DFT results

1. Ag₂Au₃In (R32, #155): G0W0@r2SCAN G0W0 electron lifetime at 2 eV 13.3 fs, G0W0 electron inelastic scattering length at 2 eV 15.5 nm, G0W0 electron inelastic scattering length at 5 eV 4.1 nm, G0W0 quasiparticle lifetime of holes 2 eV below the Fermi level 16.6 fs, hole λ_inel (2 eV, G₀W₀) 14.5 nm
2. V₂CoNi (P4/mmm, #123), start: r²SCAN: G0W0@r2SCAN G0W0 electron lifetime at 2 eV 4.9 fs, G0W0 electron inelastic scattering length at 2 eV 1.5 nm, G0W0 quasiparticle lifetime of holes 2 eV below the Fermi level 4.4 fs, hole λ_inel (2 eV, G₀W₀) 1.1 nm, G0W0 electron inelastic scattering length at 5 eV 0.9 nm
3. TiWN₃ (Imm2, #44): G0W0@r2SCAN G0W0 electron lifetime at 2 eV 4.0 fs, G0W0 electron inelastic scattering length at 2 eV 1.0 nm, G0W0 electron inelastic scattering length at 5 eV 0.4 nm, G0W0 quasiparticle lifetime of holes 2 eV below the Fermi level 12.1 fs, hole λ_inel (2 eV, G₀W₀) 3.4 nm
4. Cu₄Zn₃Ga (Im3̄m, #229): G0W0@r2SCAN G0W0 electron lifetime at 2 eV 27.8 fs, G0W0 electron inelastic scattering length at 2 eV 28.2 nm, G0W0 electron inelastic scattering length at 5 eV 5.9 nm, G0W0 quasiparticle lifetime of holes 2 eV below the Fermi level 15.6 fs, hole λ_inel (2 eV, G₀W₀) 8.9 nm
5. Lu₅CN₄ (I4/m, #87), start: r²SCAN: G0W0@r2SCAN G0W0 electron lifetime at 2 eV 8.6 fs, G0W0 electron inelastic scattering length at 2 eV 7.9 nm, G0W0 quasiparticle lifetime of holes 2 eV below the Fermi level 3.8 fs, hole λ_inel (2 eV, G₀W₀) 0.8 nm, G0W0 electron inelastic scattering length at 5 eV 2.6 nm
6. Ta₄Be₂C₅ (P3̄m1, #164), start: r²SCAN: G0W0@r2SCAN G0W0 electron lifetime at 2 eV 10.9 fs, G0W0 electron inelastic scattering length at 2 eV 5.7 nm, G0W0 quasiparticle lifetime of holes 2 eV below the Fermi level 14.7 fs, hole λ_inel (2 eV, G₀W₀) 7.9 nm, G0W0 electron inelastic scattering length at 5 eV 1.5 nm
7. Sc₃ZrN₃ (I4̄3m, #217): G0W0@r2SCAN G0W0 electron lifetime at 2 eV 3.8 fs, G0W0 electron inelastic scattering length at 2 eV 0.8 nm, G0W0 electron inelastic scattering length at 5 eV 0.2 nm, G0W0 quasiparticle lifetime of holes 2 eV below the Fermi level 2.1 fs, hole λ_inel (2 eV, G₀W₀) 0.3 nm
8. ordered Hf₀.₇₅Zr₀.₂₅N (P6₃/mmc, #194): G0W0@r2SCAN G0W0 electron lifetime at 2 eV 8.9 fs, G0W0 electron inelastic scattering length at 2 eV 5.3 nm, G0W0 electron inelastic scattering length at 5 eV 0.7 nm, G0W0 quasiparticle lifetime of holes 2 eV below the Fermi level 5.6 fs, hole λ_inel (2 eV, G₀W₀) 4.2 nm